Simulation summary

the RPA on the bulk modulus (on r2SCAN's orbitals) run on SrZrNi2As2 (P-3m1, trigonal) finished: bulk modulus by the RPA = 100.9 GPa
the RPA on the bulk modulus (on r2SCAN's orbitals) run on Bi6O8S (R-3, rhombohedral) finished: bulk modulus by the RPA = 28.6 GPa
the RPA on the bulk modulus (on r2SCAN's orbitals) run on Bi2O2(SO4) (C2/c, monoclinic) finished: bulk modulus by the RPA = 110.6 GPa
the RPA on the bulk modulus (on r2SCAN's orbitals) run on TaCu3 (P4/mmm, tetragonal) finished: bulk modulus by the RPA = 160 GPa